Calculated properties

## Po6 Rb2 Tl1 in Immm
r2SCAN+rVV10, from the optical spectrum results
conduction-electron plasma energy: 5.95 eV

## potassium silver chloride (K2Ag3Cl) in P321
r2SCAN, from the optical spectrum results
conduction-electron plasma energy: 4.87 eV

## MgIr4 intermetallic in I4/m, wavelength: 633, thickness: 10
PBEsol, from the optical spectrum results
conduction-electron plasma energy: 3.39 eV

## Nb1 S2 Sb1 in R-3m, wavelength: 633, thickness: 10
r2SCAN, from the optical spectrum results
conduction-electron plasma energy: 5.63 eV

## potassium yttrium iodide (KYI3) in P63/m
r2SCAN+rVV10, from the optical spectrum results
conduction-electron plasma energy: 2.01 eV

## PtTlBi in F-43m, wavelength: 633, thickness: 10
PBEsol, from the optical spectrum results
conduction-electron plasma energy: 6.11 eV

## lithium copper sulfide (LiCuS4) in P21/c
r2SCAN, from the optical spectrum results
conduction-electron plasma energy: 3.35 eV

## Sc2Os6C in Fm-3m, wavelength: 633, thickness: 10
r2SCAN, from the optical spectrum results
conduction-electron plasma energy: 4.65 eV

## barium bismuth antimonide (BaBi4Sb3) in Pm-3m
r2SCAN, from the optical spectrum results
conduction-electron plasma energy: 4.74 eV

## BaPdAl intermetallic in P4/nmm, wavelength: 633, thickness: 10
PBEsol, from the optical spectrum results
conduction-electron plasma energy: 4.26 eV

## lithium magnesium copper antimonide (Li15Mg6Cu15Sb4) in R-3m, wavelength: 555, thickness: 10
PBEsol, from the optical spectrum results
conduction-electron plasma energy: 3.45 eV

## nickel arsenide (NiAs2) in Fm-3m, wavelength: 633, thickness: 10
PBEsol, from the optical spectrum results
conduction-electron plasma energy: 4.95 eV

## LiGa2Al2 intermetallic in I4/mmm, wavelength: 250, thickness: 10
PBEsol, from the optical spectrum results
conduction-electron plasma energy: 5.54 eV

## calcium lead antimonide (Ca2Pb5Sb) in P4/mmm
r2SCAN, from the optical spectrum results
conduction-electron plasma energy: 5.58 eV

## Li2PdPt intermetallic in P-6m2
r2SCAN, from the optical spectrum results
conduction-electron plasma energy: 6.59 eV

## CaAgZn intermetallic in Pnma
r2SCAN, from the optical spectrum results
conduction-electron plasma energy: 5.17 eV